DFT results

Compound	Symmetry	Functional	Remark	E<sub>form</sub> [eV/atom]
Po<sub>3</sub>SSr<sub>4</sub>	Pm-3m	optB88-vdW	-	-1.71
BaSrGe2O6	Fm-3m	RPA@r2SCAN	-	-2.42
Al<sub>2</sub>Ta	Cmcm	LAK	-	-0.31
zinc cyanamide	R-3m	rVV10	doubtful: it includes the strain energy of another functional's geometry	-0.09
thortveitite-type scandium disilicate	-	HSE06	-	-3.34
CGe<sub>3</sub>NbSi<sub>3</sub>	R3m	r²SCAN	-	0.19
Cu<sub>2</sub>Si	Fm-3m	revTPSS	-	0.10
ordered K<sub>0.5</sub>Li<sub>0.5</sub>Se<sub>3</sub>At	R3	HSE06	-	-0.35
CdZn3SeTe3	Amm2	PBEsol	-	-0.41
CuH<sub>4</sub>NS<sub>4</sub>W	I-4	rVV10	-	-0.50
IrRuW<sub>2</sub>	I4/mmm	MACE-MPA-0 (machine-learned potential)	-	-0.13
CaMg<sub>2</sub>Se<sub>3</sub>	Immm	SG4	-	-1.45
Al<sub>7</sub>Sr<sub>2</sub>Zn	P-4m2	mBEEF	-	-0.30
Au<sub>2</sub>IrMg<sub>3</sub>	P4/mmm	PET-OMAD-S (machine-learned potential)	-	-0.47
La4Ga2Pb3Ge3	C2	HSE06	-	-0.61
LaSi<sub>2</sub>Sr	Cmcm	r2SCAN+D3(BJ)	-	-0.70
AlO<sub>4</sub>Pt	Cmmm	MS0	-	-1.65
ordered Mg<sub>0.6</sub>Hg<sub>0.4</sub>Se	I-4m2	r²SCAN	-	-0.97
Cs<sub>2</sub>I<sub>6</sub>Po	I4/m	PET-MAD-S 1.6 (machine-learned potential)	doubtful	-1.19
TaCo2Ni	P4/mmm	PBEsol	-	-0.32
Ag<sub>3</sub>Al<sub>4</sub>Zn<sub>5</sub>	Cm	PBEsol+D3(BJ)	doubtful: it includes the strain energy of another functional's geometry	-0.01
Ga<sub>3</sub>La<sub>2</sub>Ni	Pmm2	r²SCAN	-	-0.64
B3As2Sb	Imm2	PBEsol	-	0.13
RhRuScZr	P4mm	HSE06	doubtful: it includes the strain energy of another functional's geometry	-1.04
ordered Ga<sub>0.4</sub>Al<sub>0.6</sub>As<sub>0.8</sub>Sb<sub>0.2</sub>	R3m	r²SCAN	-	-0.46
InS<sub>3</sub>Sb	Cmc2<sub>1</sub>	vdW-DF3-opt2	-	-0.50
FeCo2AlC	P4/mmm	WC	doubtful: it includes the strain energy of another functional's geometry	-0.23
ZnZr3	Pmmn	LDA	doubtful: it includes the strain energy of another functional's geometry	-0.08
monoclinic Ba<sub>2</sub>BiO<sub>6</sub>Ta	-	HSE06	-	-2.58
Al<sub>5</sub>GaN<sub>3</sub>P<sub>3</sub>	P3m1	LAK	doubtful: it includes the strain energy of another functional's geometry	-0.77
AlGeK	P-6m2	r²SCAN	-	-0.22
ScInN2	Cm	PBEsol	-	-0.87